With r2SCAN, we obtain for Al2 Pd5 Zn1 (Pbam) a quadrupole coupling size (Al) of 2.95 MHz and a highest NQR line (Al) of 0.884 MHz.
With r2SCAN, we obtain for O1 P3 S4 Y8 (R3̄m) an interband ε2 (0.5 eV) of 39, an interband ε2 (0.75 eV) of 9.8, an interband ε2 (1 eV) of 7.8, an interband ε2 (1.25 eV) of 4.9, an interband ε2 (1.5 eV) of 3.1 and an interband ε2 (2 eV) of 1.6.
With r2SCAN, we obtain for La1 Pd1 Rh1 Sb1 Sn1 (P4/nmm) a unscreened plasma energy of free electrons of 4.45 eV, a least unscreened plasma energy over polarisations of 3.46 eV, a lowest plasmon of 12.92 eV, a plasmonic quality −ε1/ε2 at 633 nm of 0.01, a sunlight absorbed by an opaque piece of 46 % and a daylight through a 10 nm film of 40 %.
With r2SCAN, we obtain for cubic SRO (Pm3̄m) a net magnetic moment of 0.42 μB/atom. In experiments on SrRuO3 (Pnma), the saturation moment per atom is 0.32 μB.
Calculations on Co1 I12 Tb7 (R3̄) with r2SCAN+rVV10 shifted to the HSE06 gap yield a refractive index at 589 nm (across c) of 1.99 and a refractive index at 589 nm (along c) of 2.44.
Calculations on Ag1 Al2 Au2 Sr1 (P3̄m1) with r2SCAN yield a width of hyperbolic range of 0.66 eV and a mean interband ε2 from 800 to 2500 nm of 31.
Calculations on Bi₂ZnTiO₆ (bismuth zinc titanate) (I4mm) with r2SCAN yield a mean electron effective mass of 0.36 m_e.
Calculations on Ba1 N4 Nd1 Re1 (P2₁/m) with r2SCAN yield a mean electron effective mass of 1.20 m_e.